Relaxed structures from a DFT study of Ge on Ga's site at the Ga core of the 30° Shockley partial in GaAs (F-43m)

They can include metastable forms and reference structures, such as a clean host or a free molecule. Learned potentials proposed many of the starting structures, and made any amorphous part.

The defect in the perfect supercell (As288Ga287Ge, charge +1), relaxed in r2SCAN:
576
Lattice="20.8284 -19.6372 0 20.8284 19.6372 0 0 0 16.0337" pbc="T T T"
As 20.831 -17.181 0
Ga 23.146 -16.363 0
As 16.201 -13.91 0
As 23.145 -13.909 0
Ga 18.515 -13.092 0
Ga 25.458 -13.092 0
As 11.572 -10.638 0
As 18.515 -10.637 0
As 25.458 -10.636 -0.001
Ga 13.886 -9.819 0
Ga 20.829 -9.819 0
Ga 27.771 -9.82 0.003
As 13.886 -7.365 0
As 20.829 -7.364 0
Ga 9.258 -6.547 0
Ga 16.2 -6.547 0
Ga 23.142 -6.544 0
Ga 30.082 -6.527 0.029
As 9.258 -4.092 0
As 16.2 -4.092 0
As 23.14 -4.09 0
As 30.073 -4.082 0.002
As 37.037 -4.082 0.008
Ga 4.633 -3.273 0
Ga 11.572 -3.275 0
Ga 18.513 -3.273 0
Ga 25.45 -3.268 0.001
Ga 32.381 -3.274 0.029
As 4.63 -0.818 0
As 11.572 -0.82 0
As 18.513 -0.818 0
As 25.453 -0.816 0
As 39.346 -0.814 0.001
Ga 0.006 0.004 0
Ga 6.945 -0.002 0
Ga 13.886 -0.004 0
Ga 20.826 0 0
Ga 27.765 0.005 0.001
Ga 34.716 0.003 0.003
As 6.943 2.453 0
As 13.886 2.452 0.001
As 20.827 2.455 0
As 27.769 2.457 0
As 34.714 2.454 -0.001
Ga 9.257 3.267 0
Ga 16.199 3.268 0.001
Ga 23.141 3.274 0
Ga 30.084 3.274 0
Ga 37.03 3.274 0
As 9.255 5.724 0.001
As 16.201 5.725 0.002
As 23.142 5.728 0
As 30.086 5.727 0
Ga 11.57 6.529 0.002
Ga 18.516 6.542 0
Ga 25.457 6.547 0
Ga 32.4 6.546 0
As 11.566 8.99 0.008
As 18.517 8.998 0.001
As 25.457 9.001 0
Ga 20.833 9.818 0
Ga 27.772 9.818 0
As 13.888 12.273 0.005
As 20.831 12.273 0.002
As 27.772 12.273 0
Ga 23.148 13.093 0.001
As 23.146 15.547 0.001
Ga 18.53 16.373 0.001
Ga 19.674 -16.362 2.004
As 19.673 -13.909 2.004
As 26.613 -13.911 2.005
Ga 15.044 -13.091 2.004
Ga 21.987 -13.091 2.004
As 15.044 -10.638 2.004
As 21.987 -10.636 2.004
As 28.925 -10.64 2.006
Ga 10.415 -9.819 2.004
Ga 17.358 -9.819 2.004
Ga 24.3 -9.818 2.004
As 10.415 -7.365 2.005
As 17.358 -7.365 2.004
As 24.303 -7.363 2.002
As 31.236 -7.369 2.015
Ga 12.729 -6.547 2.004
Ga 19.671 -6.545 2.004
Ga 26.616 -6.542 2.004
Ga 33.531 -6.527 2.022
As 5.787 -4.092 2.005
As 12.729 -4.093 2.004
As 19.67 -4.091 2.005
As 26.609 -4.089 2.004
As 33.56 -4.082 2.015
Ga 8.102 -3.274 2.004
Ga 15.043 -3.275 2.004
Ga 21.982 -3.271 2.005
Ga 28.917 -3.264 2.014
Ga 35.877 -3.262 2.013
As 1.159 -0.817 2.004
As 8.101 -0.82 2.004
As 15.043 -0.82 2.005
As 21.983 -0.817 2.005
As 28.925 -0.814 2.004
As 35.874 -0.813 2.006
Ga 3.475 0 2.004
Ga 10.415 -0.003 2.004
Ga 17.356 -0.001 2.005
Ga 24.296 0.003 2.005
Ga 31.24 -0.001 2.004
Ga 38.191 0.005 2.006
As 3.473 2.454 2.004
As 10.414 2.453 2.005
As 17.356 2.454 2.005
As 24.298 2.456 2.005
As 31.244 2.452 2.002
As 38.187 2.457 2.004
Ga 5.787 3.271 2.005
Ga 12.728 3.267 2.005
Ga 19.67 3.272 2.005
Ga 26.611 3.275 2.004
Ga 33.557 3.274 2.004
As 12.728 5.724 2.006
As 19.671 5.728 2.005
As 26.613 5.729 2.004
As 33.558 5.727 2.004
Ga 8.098 6.541 2.006
Ga 15.04 6.546 2.001
Ga 21.986 6.546 2.005
Ga 28.928 6.546 2.004
As 15.04 9.009 2.002
As 21.986 9.001 2.005
As 28.929 9 2.004
Ga 10.407 9.811 2.013
Ga 17.36 9.817 2.002
Ga 24.301 9.819 2.005
As 17.349 12.273 2.003
As 24.3 12.273 2.005
Ga 19.671 13.095 2.001
Ga 26.616 13.091 2.005
As 19.675 15.548 2.006
Ga 21.991 16.367 2.005
As 20.83 -17.181 4.008
Ga 23.145 -16.364 4.008
As 16.201 -13.908 4.008
As 23.143 -13.91 4.008
Ga 18.516 -13.091 4.008
Ga 25.457 -13.093 4.009
As 11.572 -10.638 4.008
As 18.516 -10.637 4.008
As 25.456 -10.638 4.008
Ga 13.887 -9.819 4.008
Ga 20.829 -9.818 4.008
Ga 27.767 -9.82 4.011
As 13.887 -7.365 4.008
As 20.83 -7.364 4.007
As 27.768 -7.365 4.01
Ga 9.258 -6.547 4.009
Ga 16.201 -6.547 4.009
Ga 23.143 -6.544 4.007
Ga 30.075 -6.54 4.018
As 9.258 -4.092 4.008
As 16.2 -4.092 4.009
As 23.14 -4.09 4.008
As 30.082 -4.088 4.011
As 37.031 -4.087 4.011
Ga 4.632 -3.273 4.009
Ga 11.572 -3.275 4.008
Ga 18.513 -3.273 4.009
Ga 25.451 -3.269 4.01
Ga 32.392 -3.263 4.018
As 4.63 -0.819 4.008
As 11.572 -0.82 4.008
As 18.513 -0.818 4.009
As 25.455 -0.816 4.008
As 32.4 -0.813 4.01
As 39.345 -0.815 4.009
Ga 0.004 0.003 4.009
Ga 6.944 -0.002 4.008
Ga 13.885 -0.003 4.009
Ga 20.826 0.001 4.009
Ga 27.767 0.005 4.01
Ga 34.715 0.006 4.011
As 6.943 2.453 4.009
As 13.885 2.453 4.009
As 20.827 2.456 4.009
As 27.77 2.457 4.008
As 34.715 2.458 4.008
Ga 9.257 3.268 4.009
Ga 16.197 3.274 4.007
Ga 23.14 3.274 4.009
Ga 30.085 3.273 4.007
Ga 37.03 3.276 4.009
As 9.256 5.725 4.009
As 16.197 5.732 4.007
As 23.142 5.729 4.009
As 30.086 5.726 4.007
Ga 11.568 6.54 4.01
Ga 18.513 6.546 4.008
Ga 25.456 6.547 4.009
Ga 32.4 6.546 4.008
As 11.57 8.997 4.011
As 18.512 9.002 4.008
As 25.456 9.001 4.009
Ga 13.88 9.817 4.01
Ga 20.828 9.82 4.008
Ga 27.772 9.818 4.009
As 13.887 12.273 4.005
As 20.823 12.274 4.007
As 27.771 12.272 4.009
Ga 16.2 13.098 4.01
Ga 23.142 13.093 4.007
As 23.144 15.547 4.009
Ga 18.52 16.37 4.01
Ga 19.674 -16.362 6.013
As 19.673 -13.909 6.013
As 26.613 -13.911 6.013
Ga 15.044 -13.09 6.013
Ga 21.987 -13.091 6.013
As 15.044 -10.637 6.013
As 21.986 -10.637 6.013
As 28.926 -10.639 6.013
Ga 10.415 -9.82 6.013
Ga 17.358 -9.819 6.013
Ga 24.298 -9.819 6.013
As 10.415 -7.365 6.013
As 17.359 -7.364 6.013
As 24.298 -7.364 6.013
As 31.241 -7.365 6.013
Ga 12.73 -6.547 6.013
Ga 19.673 -6.546 6.013
Ga 26.608 -6.543 6.013
Ga 33.55 -6.54 6.012
As 5.787 -4.092 6.013
As 12.729 -4.092 6.013
As 19.671 -4.091 6.013
As 26.61 -4.089 6.013
As 33.558 -4.088 6.013
Ga 8.102 -3.275 6.013
Ga 15.043 -3.275 6.013
Ga 21.983 -3.272 6.013
Ga 28.92 -3.266 6.013
Ga 35.872 -3.265 6.013
As 1.159 -0.817 6.013
As 8.101 -0.82 6.013
As 15.042 -0.819 6.013
As 21.984 -0.818 6.013
As 28.926 -0.814 6.013
As 35.873 -0.814 6.013
Ga 3.475 0 6.013
Ga 10.415 -0.003 6.013
Ga 17.355 0.001 6.013
Ga 24.297 0.002 6.013
Ga 31.238 0.006 6.013
Ga 38.189 0.005 6.013
As 3.473 2.454 6.013
As 10.414 2.452 6.013
As 17.354 2.458 6.013
As 24.299 2.456 6.013
As 31.243 2.457 6.013
As 38.187 2.457 6.013
Ga 5.787 3.271 6.013
Ga 12.727 3.269 6.013
Ga 19.669 3.274 6.013
Ga 26.612 3.275 6.013
Ga 33.557 3.276 6.013
As 12.728 5.725 6.013
As 19.669 5.73 6.013
As 26.614 5.729 6.013
As 33.558 5.729 6.013
Ga 8.098 6.542 6.013
Ga 15.04 6.545 6.013
Ga 21.984 6.547 6.013
Ga 28.929 6.544 6.013
As 15.041 9.002 6.013
As 21.983 9.002 6.013
As 28.929 8.999 6.013
Ga 10.408 9.816 6.013
Ga 17.356 9.819 6.013
Ga 24.299 9.819 6.013
As 17.355 12.274 6.013
As 24.296 12.274 6.013
Ga 19.672 13.095 6.013
Ga 26.613 13.091 6.013
As 19.673 15.548 6.013
Ga 21.989 16.367 6.013
As 20.83 -17.181 8.017
Ga 23.145 -16.364 8.017
As 16.201 -13.908 8.017
As 23.143 -13.91 8.017
Ga 18.516 -13.091 8.017
Ga 25.456 -13.093 8.016
As 11.572 -10.638 8.017
As 18.516 -10.637 8.017
As 25.456 -10.638 8.017
Ga 13.887 -9.819 8.017
Ga 20.829 -9.818 8.017
Ga 27.767 -9.82 8.014
As 13.887 -7.365 8.017
As 20.83 -7.364 8.018
As 27.768 -7.364 8.015
Ga 9.258 -6.547 8.016
Ga 16.201 -6.547 8.017
Ga 23.143 -6.544 8.018
Ga 30.075 -6.54 8.007
As 9.258 -4.092 8.017
As 16.2 -4.092 8.017
As 23.14 -4.09 8.017
As 30.082 -4.088 8.014
As 37.031 -4.087 8.014
Ga 4.631 -3.273 8.017
Ga 11.572 -3.275 8.017
Ga 18.513 -3.273 8.016
Ga 25.451 -3.269 8.016
Ga 32.392 -3.263 8.007
As 4.63 -0.819 8.017
As 11.572 -0.82 8.017
As 18.513 -0.818 8.016
As 25.455 -0.816 8.017
As 32.4 -0.813 8.015
As 39.345 -0.815 8.016
Ga 0.004 0.003 8.017
Ga 6.944 -0.002 8.017
Ga 13.885 -0.003 8.017
Ga 20.826 0.001 8.016
Ga 27.766 0.005 8.016
Ga 34.715 0.006 8.014
As 6.943 2.453 8.017
As 13.885 2.453 8.017
As 20.827 2.456 8.016
As 27.77 2.457 8.017
As 34.715 2.458 8.017
Ga 9.257 3.269 8.017
Ga 16.197 3.274 8.018
Ga 23.14 3.274 8.016
Ga 30.085 3.273 8.018
Ga 37.03 3.276 8.016
As 9.256 5.725 8.016
As 16.197 5.732 8.018
As 23.142 5.729 8.016
As 30.086 5.726 8.018
Ga 11.568 6.54 8.016
Ga 18.513 6.546 8.017
Ga 25.456 6.547 8.017
Ga 32.4 6.546 8.017
As 11.57 8.997 8.014
As 18.512 9.002 8.017
As 25.457 9.001 8.016
Ga 13.88 9.817 8.015
Ga 20.828 9.82 8.017
Ga 27.772 9.818 8.016
As 13.887 12.273 8.021
As 20.824 12.274 8.018
As 27.771 12.272 8.016
Ga 16.2 13.098 8.015
Ga 23.142 13.093 8.018
As 23.144 15.547 8.016
Ga 18.519 16.37 8.015
Ga 19.674 -16.362 10.021
As 19.673 -13.909 10.021
As 26.613 -13.911 10.021
Ga 15.044 -13.091 10.021
Ga 21.987 -13.091 10.021
As 15.044 -10.637 10.021
As 21.987 -10.636 10.022
As 28.925 -10.64 10.019
Ga 10.415 -9.819 10.021
Ga 17.358 -9.819 10.021
Ga 24.3 -9.818 10.021
As 10.415 -7.365 10.021
As 17.358 -7.365 10.021
As 24.303 -7.363 10.024
As 31.236 -7.369 10.011
Ga 12.729 -6.547 10.021
Ga 19.671 -6.545 10.021
Ga 26.616 -6.542 10.021
Ga 33.531 -6.526 10.002
As 5.787 -4.092 10.021
As 12.729 -4.093 10.021
As 19.67 -4.091 10.021
As 26.609 -4.089 10.021
As 33.56 -4.082 10.011
Ga 8.102 -3.274 10.021
Ga 15.043 -3.275 10.021
Ga 21.982 -3.271 10.021
Ga 28.917 -3.264 10.011
Ga 35.877 -3.262 10.012
As 1.159 -0.817 10.021
As 8.101 -0.82 10.021
As 15.043 -0.82 10.021
As 21.983 -0.817 10.021
As 28.925 -0.813 10.021
As 35.874 -0.813 10.019
Ga 3.475 0 10.021
Ga 10.415 -0.003 10.021
Ga 17.356 -0.001 10.02
Ga 24.296 0.003 10.02
Ga 31.24 -0.001 10.02
Ga 38.19 0.005 10.019
As 3.473 2.454 10.021
As 10.414 2.453 10.021
As 17.356 2.455 10.02
As 24.298 2.456 10.021
As 31.244 2.452 10.023
As 38.187 2.457 10.021
Ga 5.787 3.271 10.021
Ga 12.728 3.267 10.021
Ga 19.67 3.272 10.021
Ga 26.611 3.275 10.021
Ga 33.557 3.274 10.021
As 12.728 5.724 10.019
As 19.671 5.728 10.02
As 26.613 5.729 10.021
As 33.558 5.727 10.022
Ga 8.098 6.541 10.019
Ga 15.04 6.546 10.024
Ga 21.986 6.546 10.021
Ga 28.928 6.546 10.021
As 15.04 9.009 10.023
As 21.986 9.001 10.02
As 28.929 9 10.021
Ga 10.407 9.811 10.012
Ga 17.36 9.817 10.023
Ga 24.301 9.819 10.021
As 17.349 12.273 10.023
As 24.3 12.273 10.02
Ga 19.671 13.095 10.024
Ga 26.616 13.091 10.021
As 19.675 15.548 10.019
Ga 21.991 16.366 10.021
As 20.831 -17.181 12.025
Ga 23.146 -16.363 12.025
As 16.201 -13.91 12.025
As 23.145 -13.909 12.026
Ga 18.515 -13.092 12.025
Ga 25.458 -13.092 12.025
As 11.572 -10.638 12.025
As 18.515 -10.637 12.025
As 25.458 -10.636 12.026
Ga 13.886 -9.819 12.025
Ga 20.829 -9.818 12.025
Ga 27.771 -9.82 12.022
As 13.886 -7.365 12.025
As 20.829 -7.364 12.025
As 27.777 -7.364 12.031
Ga 9.258 -6.547 12.025
Ga 16.2 -6.547 12.025
Ga 23.142 -6.544 12.025
Ga 30.082 -6.526 11.996
As 9.258 -4.092 12.025
As 16.2 -4.092 12.025
As 23.14 -4.09 12.025
As 30.074 -4.081 12.023
As 37.037 -4.082 12.017
Ga 4.633 -3.273 12.025
Ga 11.572 -3.275 12.025
Ga 18.513 -3.273 12.025
Ga 25.45 -3.268 12.024
Ga 32.381 -3.274 11.996
As 4.63 -0.818 12.025
As 11.572 -0.82 12.025
As 18.513 -0.818 12.025
As 25.453 -0.816 12.025
As 32.403 -0.822 12.031
As 39.346 -0.814 12.024
Ga 0.006 0.004 12.025
Ga 6.945 -0.002 12.025
Ga 13.886 -0.004 12.025
Ga 20.826 0 12.025
Ga 27.765 0.005 12.024
Ga 34.716 0.003 12.022
As 6.943 2.453 12.025
As 13.886 2.452 12.025
As 20.827 2.455 12.025
As 27.769 2.457 12.025
As 34.714 2.454 12.026
Ga 9.257 3.267 12.025
Ga 16.199 3.268 12.024
Ga 23.141 3.274 12.025
Ga 30.084 3.274 12.025
Ga 37.03 3.274 12.025
As 9.255 5.724 12.024
As 16.201 5.726 12.024
As 23.142 5.728 12.025
As 30.086 5.727 12.025
Ga 11.57 6.529 12.024
Ga 18.516 6.542 12.025
Ga 25.457 6.547 12.025
Ga 32.4 6.546 12.025
As 11.566 8.99 12.017
As 18.517 8.998 12.024
As 25.457 9.001 12.025
Ga 13.877 9.788 12.038
Ga 20.833 9.818 12.025
Ga 27.772 9.818 12.025
As 13.888 12.273 12.02
As 20.831 12.273 12.024
As 27.772 12.273 12.025
Ga 16.227 13.111 12.038
Ga 23.148 13.093 12.024
As 23.146 15.547 12.025
Ga 18.53 16.373 12.024
Ga 19.672 -16.366 14.029
As 19.672 -13.911 14.03
As 26.618 -13.906 14.03
Ga 15.044 -13.091 14.029
Ga 21.986 -13.092 14.03
As 15.043 -10.638 14.03
As 21.986 -10.637 14.03
As 28.931 -10.629 14.03
Ga 10.415 -9.819 14.029
Ga 17.358 -9.819 14.029
Ga 24.299 -9.819 14.029
As 10.415 -7.365 14.03
As 17.358 -7.365 14.03
As 24.301 -7.364 14.03
As 31.238 -7.365 14.029
Ga 12.729 -6.547 14.03
Ga 19.671 -6.546 14.029
Ga 26.61 -6.54 14.029
Ge 33.556 -6.544 14.029
As 5.787 -4.092 14.03
As 12.729 -4.093 14.03
As 19.67 -4.091 14.03
As 26.608 -4.088 14.029
As 33.557 -4.084 14.03
Ga 8.102 -3.275 14.03
Ga 15.043 -3.275 14.03
Ga 21.982 -3.271 14.029
Ga 28.915 -3.263 14.029
Ga 35.906 -3.275 14.029
As 1.161 -0.816 14.03
As 8.101 -0.82 14.03
As 15.042 -0.82 14.03
As 21.983 -0.817 14.03
As 28.924 -0.813 14.029
As 35.865 -0.823 14.029
Ga 3.477 0.002 14.03
Ga 10.415 -0.004 14.03
Ga 17.356 -0.001 14.03
Ga 24.295 0.003 14.029
Ga 31.237 0.002 14.029
Ga 38.188 -0.002 14.029
As 3.475 2.457 14.03
As 10.414 2.452 14.03
As 17.356 2.454 14.03
As 24.298 2.456 14.03
As 31.243 2.454 14.029
As 38.184 2.452 14.029
Ga 5.789 3.274 14.03
Ga 12.728 3.264 14.03
Ga 19.67 3.271 14.029
Ga 26.611 3.275 14.029
Ga 33.557 3.274 14.029
As 12.728 5.722 14.03
As 19.672 5.727 14.03
As 26.613 5.729 14.03
As 33.557 5.727 14.029
Ga 8.104 6.545 14.029
Ga 15.044 6.53 14.03
Ga 21.987 6.545 14.029
Ga 28.928 6.546 14.029
As 15.052 8.991 14.03
As 21.987 9 14.03
As 28.929 9 14.03
Ga 10.428 9.788 14.03
Ga 17.368 9.812 14.03
Ga 24.302 9.819 14.03
As 17.37 12.269 14.029
As 24.301 12.273 14.03
Ga 19.688 13.097 14.029
Ga 26.616 13.091 14.029
As 19.677 15.549 14.029
Ga 21.994 16.368 14.03
As 27.777 -7.364 16.028
As 32.403 -0.822 16.028
Ga 13.877 9.788 16.021
Ga 16.227 13.111 16.021
